Calculated properties

a 3-layer stack of MoSe2 in AbA BcB AbA stacking, sites lettered from the bottom, anions in capitals, in an applied vertical field D/ε0, positive upward, atoms held fixed, steps are vacuum above minus below, without the applied field's own drop by r2SCAN+rVV10 (remark: not checked against measurements) -> electrostatic potential step at -2 V/nm -3347.0 mV, electrostatic potential step at -1 V/nm -1673.5 mV, electrostatic potential step at -0.4 V/nm -669.4 mV, electrostatic potential step at 0 V/nm 0.0 mV, electrostatic potential step at 0.4 V/nm 669.4 mV, electrostatic potential step at 1 V/nm 1673.5 mV
4H-SiC [P63mc], In on Si's site, 4H polytype, hexagonal (h) Si site, charge -1, no free-carrier scattering, averaged over directions by r2SCAN + T-matrix and Boltzmann transport (remark: this method missed its lab check on dopants that give free carriers; the defect's scattering is probably a little low; rough, as it's largely extrapolated to long waves) -> lattice thermal conductivity at 300 K (1e21 defects/cm³) 59.0 W/(m K)
isolated N2 molecule on defect-free, free-standing hexagonal bilayer SiO2 by RPBE-D3(0) on r2SCAN+rVV10 geometries (remark: r2SCAN+rVV10 missed its lab check on the few such cases measured; partly strain, at r2SCAN+rVV10's lattice constant) -> energy relative to the free gas (at the transition state for passing through) 0.94 eV, barrier to pass through the sheet from its physisorption well 1.06 eV, barrier from its well within the opening to the highest point of its way through 0.73 eV
OZn, substitutional Se on the O site (Se_O), charge +1, spin 1/2, about C1 symmetry, nucleus: Zn with 3 O at 1.93 to 1.95 Å and 1 Se at 2.39 Å, 2.39 Å from the atom with the most spin by r2SCAN on HSE06 geometries (remark: the isotropic part lacks core polarization) -> isotropic ⁶⁷Zn hyperfine coupling a -14.5 MHz, axial ⁶⁷Zn hyperfine coupling b (A∥ = a + 2b) 2.97 MHz
amorphous Ga-Zn-O with Ga:Zn = 1:5, H atom (neighbours Zn at 1.67 Å (which has 3 O), Zn at 1.74 Å (3 O); nearest O at 2.90 and 2.92 Å) at an O vacancy holding one H (charge -1; as H on metal; the missing O was bonded to 1 Ga and 2 Zn; nearest metals Zn at 1.8 Å, Zn at 2.1 Å, Zn at 2.7 Å, Zn at 2.7 Å and Ga at 2.9 Å) by LAK on r2SCAN geometries (remark: such values missed their lab check, which had only other elements; a learned potential made the glass; metals trap two of the electrons, and in HSE06 such forms are almost never as stable as charge +1) -> quadrupole coupling C_Q of ²H 0.051 MHz, field-gradient asymmetry η 0.55
a-InGaZnO4 obtained at a quenching rate of 270 K ps⁻¹, O atom (bonded to 1 Ga and 1 Zn; to 1 In, 1 Ga and 1 Zn without the defect; 1.47 Å from the defect) at interstitial H (charge -1; as a hydroxyl; nearest metals Ga at 2.2 Å, In at 2.6 Å, In at 2.6 Å, Zn at 2.9 Å and In at 3.4 Å) by HSE06 on r2SCAN geometries (remark: such values missed their lab check; a learned potential made the glass; it may ionize in a larger cell; metals trap two of the electrons, and in HSE06 such forms are almost never as stable as charge +1) -> quadrupole coupling C_Q of ¹⁷O 4.15 MHz
an O vacancy in amorphous In-Ga-Zn oxide (In:Ga:Zn = 5:1:6), 162-atom sample no. 6, Fermi level at the conduction band minimum, against ½O2 by hybrid DFT (HSE06) (remark: a learned potential made the glass; not checked against measurements) -> formation energy at the most stable site (charge +2) 2.14 eV, formation energy at the most stable site (charge 0) 2.45 eV
Ti(N(CH3)2)Cl2 adsorbed on Si/Ti-terminated C54-TiSi2(131) (axes a < b < c) by optB88-vdW//rev-vdW-DF2 (remark: the same calculation in rev-vdW-DF2 missed its lab check) -> formation energy (against Ti(s), CH4(g), NH3(g), HCl(g) and H2(g)) -5.03 eV